{"compound": "Ir₂MnGe", "space_group": "Fm3̄m", "method": "AM05", "density of states within about 0.2 eV of the Fermi energy [states/eV per atom]": 0.508, "mean Fermi speed [10⁵ m/s]": 3.574, "spin polarization near the Fermi level [%]": 34.05, "max. atomic spin moment ms [μ_B]": 3.593}
{"compound": "BaIrIn2", "space_group": "Cmcm", "system": "+1% biaxial strain in the (001) plane, other dimensions held", "method": "r2SCAN", "density of states within about 0.2 eV of the Fermi energy [states/eV per atom]": 0.485}
{"compound": "AlMg₃Pt₄", "space_group": "I4/mmm", "method": "r2SCAN", "density of states within about 0.2 eV of the Fermi energy [states/eV per atom]": 0.200, "Voigt–Reuss–Hill shear modulus [GPa]": 78.16, "Hill Young's modulus EH [GPa]": 200.3, "elastic tensor component C11 [GPa]": 243.8, "elastic tensor component C12 [GPa]": 115.5, "elastic tensor component C13 [GPa]": 113.1}
{"compound": "Al₄CuRu₂", "space_group": "I4/mmm", "method": "HSE06", "density of states within about 0.2 eV of the Fermi energy [states/eV per atom]": 0.298}
{"compound": "Sr2PdAuIn4", "space_group": "Amm2", "method": "WC", "density of states within about 0.2 eV of the Fermi energy [states/eV per atom]": 0.419}
{"compound": "Ir₂ZnGe", "space_group": "Fm3̄m", "method": "GW (G₀W₀@PBEsol)", "density of states within about 0.2 eV of the Fermi energy [states/eV per atom]": 0.321}
{"compound": "LaKSb", "space_group": "Imm2", "system": "6 GPa", "method": "WC", "density of states within about 0.2 eV of the Fermi energy [states/eV per atom]": 0.641}
{"compound": "Ga₃PtRu₂", "space_group": "P4/mmm", "method": "r2SCAN", "density of states within about 0.2 eV of the Fermi energy [states/eV per atom]": 0.407}
{"compound": "Co₂NbMg", "space_group": "Fm3̄m", "method": "r²SCAN+SOC", "density of states within about 0.2 eV of the Fermi energy [states/eV per atom]": 0.407, "max. atomic spin moment ms [μ_B]": 0.898, "maximum absolute local orbital moment [μ_B]": 0.024}
{"compound": "TaCo", "space_group": "Pnma", "method": "LDA", "density of states within about 0.2 eV of the Fermi energy [states/eV per atom]": 0.680}
{"compound": "MgIn2GeN4", "space_group": "Pmm2", "method": "BLYP", "density of states within about 0.2 eV of the Fermi energy [states/eV per atom]": 0.052}
{"compound": "Sn₄AgAu", "space_group": "I4̄m2", "method": "r2SCAN", "density of states within about 0.2 eV of the Fermi energy [states/eV per atom]": 0.449}
{"compound": "RhRuZr₄", "space_group": "P4/mmm", "method": "SCAN", "density of states within about 0.2 eV of the Fermi energy [states/eV per atom]": 0.739}
{"compound": "SrNiGa6", "space_group": "P4/mmm", "method": "r2SCAN", "density of states within about 0.2 eV of the Fermi energy [states/eV per atom]": 0.269, "Voigt–Reuss–Hill shear modulus [GPa]": 45.43, "Hill Young's modulus EH [GPa]": 113.4, "elastic tensor component C11 [GPa]": 142.2, "elastic tensor component C12 [GPa]": 25.53, "elastic tensor component C13 [GPa]": 49.23}
{"compound": "TiW2Al6", "space_group": "C222", "system": "at 6 GPa", "method": "r²SCAN+rVV10", "density of states within about 0.2 eV of the Fermi energy [states/eV per atom]": 0.711}
{"compound": "Ag₂BaGe₂", "space_group": "I4/mmm", "method": "r²SCAN+rVV10", "density of states within about 0.2 eV of the Fermi energy [states/eV per atom]": 0.351}
{"compound": "PtCo₂FeN", "space_group": "P4/mmm", "system": "ε_biax = +2% in the (001) plane", "method": "TPSS", "density of states within about 0.2 eV of the Fermi energy [states/eV per atom]": 0.680, "spin polarization near the Fermi level [%]": -68.92, "max. atomic spin moment ms [μ_B]": 2.542}
{"compound": "NiAs-type ScTe", "space_group": "P63/mmc", "system": "-1.5% biaxial strain in the (10-10) plane, other dimensions held", "method": "PBEsol", "density of states within about 0.2 eV of the Fermi energy [states/eV per atom]": 0.755, "strain energy [meV per atom]": 6.670, "average in-plane normal stress (+ tensile, − compressive) [GPa]": -2.799}
{"compound": "Pd₇Au₃", "space_group": "C2/m", "method": "HISS", "density of states within about 0.2 eV of the Fermi energy [states/eV per atom]": 0.519}
{"compound": "Al₂CuPtTi₂", "space_group": "P6̄m2", "system": "-2.4% axial strain along [11̄00] at fixed cross-section", "method": "HSE06", "density of states within about 0.2 eV of the Fermi energy [states/eV per atom]": 0.567, "strain energy [meV per atom]": 8.041, "uniaxial normal stress (compression negative) [GPa]": -7.348}
{"compound": "α-molybdenum diboride", "space_group": "P6/mmm", "system": "uniaxial strain ∥ [11̄00]: +1%", "method": "v2-sregTM", "density of states within about 0.2 eV of the Fermi energy [states/eV per atom]": 0.499, "mean Fermi speed [10⁵ m/s]": 6.403}
{"compound": "Nb", "space_group": "Cccm", "method": "PBEsol", "density of states within about 0.2 eV of the Fermi energy [states/eV per atom]": 1.097}
{"compound": "Mn8Ge", "space_group": "I4/mmm", "method": "HSEsol", "density of states within about 0.2 eV of the Fermi energy [states/eV per atom]": 0.514}
{"compound": "Ni₅Ir", "space_group": "C2/m", "method": "r2SCAN", "density of states within about 0.2 eV of the Fermi energy [states/eV per atom]": 1.139, "spin polarization near the Fermi level [%]": -66.27, "max. atomic spin moment ms [μ_B]": 0.862}
{"compound": "RuCo2CuAl4", "space_group": "I4/mmm", "system": "-1.5% biaxial strain in the (001) plane", "method": "PBEsol", "density of states within about 0.2 eV of the Fermi energy [states/eV per atom]": 0.305, "strain energy [meV per atom]": 4.038, "average in-plane normal stress (+ tensile, − compressive) [GPa]": -3.722}
{"compound": "AlAgY", "space_group": "C2/m", "method": "r2SCAN", "density of states within about 0.2 eV of the Fermi energy [states/eV per atom]": 0.503}
{"compound": "Al₂Co₄Si₃Ge", "space_group": "Cm", "system": "15 GPa", "method": "PBEsol", "density of states within about 0.2 eV of the Fermi energy [states/eV per atom]": 0.272}
{"compound": "γ-Ni₃Mo", "system": "ε_biax = +2.4% in the (001) plane", "method": "LDA", "density of states within about 0.2 eV of the Fermi energy [states/eV per atom]": 0.863}
{"compound": "Mg₅TiZr₄", "space_group": "P4/mmm", "system": "(001) in-plane biaxial strain of +2%, no out-of-plane cell relaxation", "method": "r2SCAN", "density of states within about 0.2 eV of the Fermi energy [states/eV per atom]": 0.644, "strain energy [meV per atom]": 7.818, "average in-plane normal stress (+ tensile, − compressive) [GPa]": 2.892}
{"compound": "Zr2SiGe", "space_group": "Fm-3m", "system": "at 12 GPa", "method": "PBEsol", "density of states within about 0.2 eV of the Fermi energy [states/eV per atom]": 1.264, "mean Fermi speed [10⁵ m/s]": 3.554}
{"compound": "rock-salt yttrium monoselenide", "space_group": "Fm3̄m", "method": "BLYP", "density of states within about 0.2 eV of the Fermi energy [states/eV per atom]": 0.569, "mean Fermi speed [10⁵ m/s]": 7.545, "Voigt–Reuss–Hill shear modulus [GPa]": 26.84, "Hill Young's modulus EH [GPa]": 71.38, "elastic tensor component C11 [GPa]": 162.1, "elastic tensor component C12 [GPa]": 23.58}
{"compound": "alpha-elemental iron", "system": "ε_biax = +2% in the (110) plane", "method": "PBEsol+SOC", "density of states within about 0.2 eV of the Fermi energy [states/eV per atom]": 0.946, "max. atomic spin moment ms [μ_B]": 2.135, "maximum absolute local orbital moment [μ_B]": 0.047, "expt.": "unstrained Fe (Im-3m): ordered moment 2.18 μB (for Fe, net of 3d and 4s parts, neutron diffraction)"}